DFT results

r2SCAN shifted to the HSE06 gap run on monoclinic Y4N2Se2S [C2/m] finished: refractive index (589 nm, 52° from c) = 2.53, refractive index at 589 nm in a direction 12° from the a axis = 2.61, n (E ∥ b, λ = 589 nm) = 2.61
r2SCAN shifted to the HSE06 gap run on orthorhombic PbHo2S4 [Pnma] finished: index of refraction along a at a wavelength of 589 nm = 2.79, n (E ∥ b, λ = 589 nm) = 2.82, index of refraction along c at a wavelength of 589 nm = 2.80
r2SCAN+rVV10 shifted to the HSE06 gap run on monoclinic Er2NCl3 [C2/m] finished: refractive index at 589 nm in a direction 26° from the a axis = 2.01, n (E ∥ b, λ = 589 nm) = 2.05, refractive index (589 nm, 55° from c) = 2.07
r2SCAN+U shifted to the HSE06 gap run on monoclinic Ag5Fe2F12 [C2/m] finished: n (E ∥ b, λ = 589 nm) = 0.79, refractive index (589 nm, nearly ⊥ ab plane) = 1.99, refractive index at 589 nm in a direction 3° from the a axis = 2.62
r2SCAN+rVV10 shifted to the HSE06 gap run on monoclinic C16H15BrN2O2 [Cc] finished: refractive index at 589 nm in a direction 41° from the a axis = 1.63, n (E ∥ b, λ = 589 nm) = 2.14, refractive index (589 nm, 33° from c) = 3.15
r2SCAN shifted to the HSE06 gap run on Ag2MgZr2F14 [C2/m] finished: refractive index (589 nm, 32° from c) = 1.49, n (E ∥ b, λ = 589 nm) = 1.72, refractive index at 589 nm in a direction 31° from the a axis = 2.07
r2SCAN shifted to the HSE06 gap run on rhombohedral Mg2VSbO6 [R3] finished: refractive index at 589 nm (E ⊥ c) = 1.93, index of refraction along c at a wavelength of 589 nm = 1.92
r2SCAN shifted to the HSE06 gap run on Li2PaRuO6 [R-3] finished: refractive index at 589 nm (E ⊥ c) = 2.56, index of refraction along c at a wavelength of 589 nm = 2.62